Computed values

AsTe2 [P-3m1, trigonal], (0001) face, 10.9 Å thin film | r2SCAN meta-GGA | work function: 5.29 eV
ZrNbGa [I4/mmm, tetragonal], (100) face, 5.7 Å thin film | HSE06 hybrid DFT | work function: 3.59 eV
Sc2C (discandium carbide) [R-3m, rhombohedral], (10-11) face, 14.1 Å thin film | r2SCAN meta-GGA | work function: 2.93 eV
Ti2TaNb3 [P-1], (010) surface, 5.3 Å film | DFT (PBEsol) | work function: 3.77 eV
SrMnGe [P4/nmm, tetragonal], (100) face, 9.9 Å thin film | r2SCAN meta-GGA | work function: 3.00 eV
ZrTi5 [P-62m, hexagonal], (10-10) face, 4.4 Å thin film | BEEF-vdW | work function: 3.50 eV
MnNiSn [P63/mmc, hexagonal], (11-20) face, 6.5 Å thin film | r2SCAN+rVV10 | work function: 4.63 eV
Nb11W [Immm, orthorhombic], (001) face, 14.7 Å thin film | r2SCAN meta-GGA | work function: 3.53 eV
Nb3MoRu [Cmcm, orthorhombic], (001) face, 9.0 Å thin film | r2SCAN+SOC | work function: 4.41 eV
Mo2GaC, (10-10)-cut slab, roughly 8 Å in thickness, outermost Ga sites occupied by In | HSE06 hybrid DFT | work function: 4.25 eV
Hf2Ni3CuAl2 [P3m1, trigonal], (11-20) face, 6.1 Å thin film | HSE12s | work function: 4.47 eV
LiScPdSn [F-43m, cubic], (110) face, 11.4 Å thin film | WC | work function: 2.93 eV
ZrPdIn2, (001)-cut slab, ~10 Å thick, indexed on the ordered crystal's axes, outermost In replaced by Tl | rev-vdW-DF2 | work function: 4.27 eV
PtPd3Bi8 [R-3, rhombohedral], (0001) face, 7.8 Å thin film | r2SCAN+SOC | work function: 4.04 eV
MoZn3 [P63/mmc, hexagonal], (0001) face, 15.5 Å thin film | r2SCAN meta-GGA | work function: 4.53 eV
SnWMoS6, neutral S vacancy (next to 1 Mo and 2 Sn) in a sheet, 27-atom cell | HSE06 hybrid DFT (remark: doubtful) | work function: 5.25 eV
Ni6Cu3Sn2Sb [P-3m1, trigonal], (10-10) face, 7.2 Å thin film | r2SCAN+rVV10 | work function: 4.72 eV
PdNiCu4 [P4/mmm], (110) surface, 9.4 Å film | WC | work function: 4.74 eV
YHfPt4Ga2 [P-6m2, hexagonal], (11-20) face, 8.6 Å thin film | DFT (PBEsol) | work function: 4.35 eV
CaRhNiSi2 [I-4m2], (100) surface, 7.9 Å film | HSE06 hybrid DFT | work function: 4.01 eV
ScAu5 [C2/m, monoclinic], (010) face, 6.1 Å thin film | r2SCAN meta-GGA | work function: 4.55 eV
Au2AgCuIn [R3m, rhombohedral], (11-20) face, 5.9 Å thin film | r2SCAN meta-GGA | work function: 4.44 eV
VNiGe [Pnma, orthorhombic], (010) face, 3.6 Å thin film | HSEsol | work function: 4.62 eV
YSi2 (yttrium disilicide), (110)-cut slab, roughly 8 Å in thickness, outermost Y sites occupied by Lu | r2SCAN meta-GGA | work function: 3.95 eV